Calculated properties

| Formula | Symmetry | Case | Functional | Remark | Result |
|---|---|---|---|---|---|
| HgGeSb2 | I-42d, no. 122 | germanium-site boron, doped with 12.5% boron | r2SCAN | - | lattice constant a 6.325 Å; lattice constant c 12.22 Å; mean distance from the doped site to its 4 nearest neighbours 2.336 Å; change in volume per atom -3.101 % |
| ZnHgPb8Se8Te2 | Amm2, no. 38 | - | r2SCAN | doubtful: the cell and its end members may not have kept one structure | energy of mixing from HgPb4Se4Te and ZnPb4Se4Te in the I4mm structure -0.010 meV/atom |